{"formula": "Co3La2Ru(10-10) surface", "sg": "P6_3/mmc, no. 194", "case": "8.9 Å thick film", "xc": "DFT (PBEsol)", "net magnetic moment [μB/atom]": 0.43}
{"formula": "Al2GaHf", "sg": "I4/mmm, no. 139", "case": "neutral Hf-on-Al antisite, 36 atoms per supercell, pure elements as reference", "xc": "DFT (r2SCAN)", "formation energy [eV]": 1.22}